crystal; symmetry; theory; result
TiV2Pd; Ama2, #40; DFT (r2SCAN); "mean Bader charge on titanium atoms 1.09 e; mean Bader charge on vanadium atoms 0.44 e; mean Bader charge on palladium atoms -1.97 e"
Co2Pt; C2/m, #12; DFT (r2SCAN); calculated bandgap energy 0.0 eV
chalcopyrite copper aluminium diselenide; -; DFT (r2SCAN); "Cu 3d electron count per atom (filled states) 9.8; copper 3d band centre (filled states only, valence band top at zero) -1.58 eV; Al 3p electron count per atom (filled states) 1.6; Se 4p electron count per atom (filled states) 4.7; selenium 4p band centre (filled states only, valence band top at zero) -3.86 eV"
NBrCl; P-1, #2; r2SCAN+rVV10; "absolute value of the nuclear quadrupole coupling constant of chlorine 51.4 MHz; frequency of the uppermost Cl NQR line 26.5 MHz"